[GGA-PBEsol] Hf0.75Zr0.25O2:Sr (Pca2₁, 3.12% cation-site substitution, 1.56% of O sites vacant for charge balance), σ = 0, single SQS configuration, Hf23Zr8SrO63 (remark: not checked against measurements): average ion-clamped dielectric constant ε∞ = 5.17
[GGA-PBEsol] O-deficient, Fe-doped monoclinic Hf0.5Zr0.5O2 (P21/c), 18.8% of cation sites holding Fe and 4.69% of O sites empty for charge neutrality, σ = 0, single SQS configuration, Hf13Zr13Fe6O61 (remark: not checked against measurements; the gap is narrow, which makes responses unsure; an electronic state is unsure): average ion-clamped dielectric constant ε∞ = 5.55
[LDA] monoclinic (P21/c) ZrO2 with Al on 6.25% and Y on 6.25% of cation sites and compensating vacancies on 3.12% of O sites, σ = 0, single SQS configuration, Zr28Al2Y2O62 (remark: not checked against measurements): average ion-clamped dielectric constant ε∞ = 5.06
[r²SCAN] Al-doped tetragonal (P42/nmc) ZrO2 with Al on 18.8% of cation sites and compensating vacancies on 4.69% of O sites, σ = 0, single SQS configuration, Zr26Al6O61 (remark: not checked against measurements; the tetragonal cell is distorted, and is tetragonal only on average): average ion-clamped dielectric constant ε∞ = 4.63
[r²SCAN+rVV10] (Al, V) co-doped monoclinic HfO2 (P21/c) with 3.12% Al and 3.12% V on the cation sites, σ = 0, single SQS configuration, Hf30AlVO64 (remark: not checked against measurements): average ion-clamped dielectric constant ε∞ = 4.68
[LDA] charge-compensated Y/Gd co-doped polar orthorhombic Hf0.5Zr0.5O2 (Pca2_1) with Y on 6.25% and Gd on 6.25% of cation sites and vacancies on 3.12% of O sites, σ = 0, single SQS configuration, Hf14Zr14Y2Gd2O62 (remark: not checked against measurements): average ion-clamped dielectric constant ε∞ = 5.16
[LDA] tetragonal (P42/nmc) Hf0.5Zr0.5O2 with La on 6.25% of the cation sites and compensating vacancies on 1.56% of the O sites, clamped to the polar phase's (001) plane at -1% biaxial strain, in its own lowest orientation, one quasi-random Hf15Zr15La2O63 cell (remark: not checked against measurements): average ion-clamped dielectric constant ε∞ = 5.35
[LDA] tetragonal ZrO2 (P42/nmc) with Ce on 12.5% of cation sites in a layer-by-layer filling of adjacent cation planes normal to the polar phase's c axis, no external stress, supercell composition Zr28Ce4O64 (remark: not checked against measurements): average ion-clamped dielectric constant ε∞ = 5.90